{"formula": "VW2", "sg": "I4/mmm", "xc": "r²SCAN", "average V Bader charge [e]": 0.78, "average W Bader charge [e]": -0.39}
{"formula": "LiMnFeF6", "sg": "P321", "xc": "r²SCAN+U", "average Li Bader charge [e]": 0.92, "average Mn Bader charge [e]": 1.70, "average Fe Bader charge [e]": 2.13, "average F Bader charge [e]": -0.79}
{"formula": "NpBeP", "sg": "P63/mmc, No. 194", "xc": "r²SCAN", "average Np Bader charge [e]": 1.22, "average Be Bader charge [e]": 1.22, "average P Bader charge [e]": -2.43}
{"formula": "Y3Pd4Sn4", "sg": "Immm", "xc": "r²SCAN", "average Y Bader charge [e]": 1.69, "average Pd Bader charge [e]": -0.84, "average Sn Bader charge [e]": -0.43}